[HSE06] EuGeTeO6 in P312: calculated min. direct gap = 0.43 eV
[HSE06] RbHoSiSe4 in P2_1/m, no. 11 (remark: 4f levels left out): calculated min. direct gap = 2.93 eV
[HSE06] PH2F3 in Cmc2_1, no. 36: calculated min. direct gap = 8.60 eV, calculated Eg^SOC = 8.56 eV
[HSE06] Ag2SnSe3 in Imm2, no. 44: calculated min. direct gap = 0.11 eV, calculated Eg^SOC = 0.09 eV, calculated SOC-corrected minimum direct gap = 0.09 eV [experiment: Ag2SnSe3 (phase not stated): band gap 0.81 eV (293 K, photoelectric measurements)]